DFT results

Formula  Symmetry  Case  Theory  Result
Ta5Mo3  C2/m  -  DFT-r2SCAN  formation energy from the elements -0.15 eV/atom
InNa3Cl6  R3  Mg_Na (site 3 of 3), 1 in 9  PBEsol+D3(BJ)  net spin magnetic moment per cell 1 μ_B; maximum local spin moment 0.463 μ_B
RbCO  Fmmm  -  DFT-r2SCAN  V/N 18.5 A^3/atom
PtSn2S3Se3  P3m1  Ge_Sn (site 2 of 2), 1 in 8  HSE06+D3(BJ)  substitutional energy 0.85 eV